First-principles data

formula, space group, case, method, largest host-atom relaxation distance [Å]
hcp Hf, P6₃/mmc, "neutral Nᵢ center, 36-atom supercell", DFT (PBEsol), 0.024
Au₅Sn, R32, "neutral Auᵢ center, 24-atom supercell", DFT (PBEsol), 0.785
GeMgNSb, P3m1, "neutral V_Ge center, 36-atom supercell", DFT (PBEsol), 0.396
w-BN, -, "neutral Bᵢ center, 48-atom supercell", r2SCAN meta-GGA, 0.719
NTa, P3̄m1, "neutral Hᵢ center, 36-atom supercell", DFT (PBEsol), 0.072
InO₈Si₂Ta, I4̄m2, "neutral Oᵢ center, 36-atom supercell", DFT (PBE), 0.476
FeB-type TiSi, Pnma, "neutral C interstitial, 32-atom cell", r2SCAN meta-GGA, 0.171
hexagonal Bi₂Ge₂Te₅, P3̄m1, "neutral Geᵢ center, 36-atom supercell", r2SCAN+rVV10, 0.251
TaGe2, P3212, "neutral H interstitial, 27-atom cell", DFT (PBE), 0.187
ordered Mg₀.₂₅Cd₀.₇₅O, P4̄3m, "neutral Hᵢ center, 32-atom supercell", DFT (PBEsol), 0.435
HfWO5, Pmma, "neutral O vacancy (site 4 of 4), 28-atom cell", DFT (PBE), 0.144
CaCl2-type O₂Si, -, "neutral Hᵢ center, biaxially strained by +0.8% in the (100) plane, cell of 24 atoms", DFT (PBEsol), 0.200
C₄Hf₅N, R3̄m, "neutral Oᵢ center, 30-atom supercell", r2SCAN meta-GGA, 0.246
NiSi, Pmmn, "neutral Cᵢ center, 32-atom supercell", DFT (PBEsol), 0.563
Al₂AsGaP₂, Imm2, "neutral Oᵢ center, 30-atom supercell", DFT (PBEsol), 0.455
B20 CoSi, -, "neutral Bᵢ center, 32-atom supercell", r2SCAN meta-GGA, 0.305
CdF₆Sn, R3̄, "neutral Snᵢ center, 32-atom supercell", DFT (PBE), 0.958
CGeSiSn, R3m, "neutral Sn_Si center, 28-atom supercell", DFT (PBEsol), 0.223
As₅Ga₅InP, P3m1, "neutral Cuᵢ center, 36-atom supercell", DFT (PBEsol), 0.122
BeHgZn2Te4, Pm, "neutral Te interstitial, 32-atom cell", DFT (PBEsol), 1.474
ordered Cd₀.₅Zn₀.₅In₂O₄, F4̄3m, "neutral Oᵢ center, 28-atom supercell", DFT (PBEsol), 0.719
Ge, -, "neutral Geᵢ center, 32-atom supercell", DFT (PBE), 0.134
cubic antiperovskite ClNa₃O, -, "neutral Liᵢ center, 35-atom supercell", DFT-LDA, 0.570
rutile-type O₂Ru, -, "neutral Cᵢ center, 24-atom supercell", DFT (PBEsol), 1.276
ordered Zr₀.₅Ti₀.₅Se₂, P2/m, "neutral Tiᵢ center, 24-atom supercell", PBE+D3(BJ), 0.128
Si3C, R-3m, "neutral Si vacancy (next to 3 C), 32-atom cell", r2SCAN meta-GGA, 0.267
Ta₃Ti, Fm3̄m, "neutral Hᵢ center, 32-atom supercell", DFT (PBE), 0.104
ordered BaZr₀.₅Ti₀.₅O₃, Fm3̄m, "neutral Oᵢ center, 30-atom supercell", DFT (PBE), 0.809
Mg₄NaSc, F4̄3m, "neutral Cᵢ center, 24-atom supercell", DFT (PBEsol), 0.609
CaO₆PbTi₂, Pmm2, "neutral V_O center (site 1 of 4), 30-atom supercell", DFT (PBEsol), 0.171
cubic F₆MnZr, Fm3̄m, "neutral Hᵢ center, 32-atom supercell", r2SCAN meta-GGA, 0.008
In5P3AsSb, Cm, "neutral In interstitial, 30-atom cell", DFT (PBE), 0.291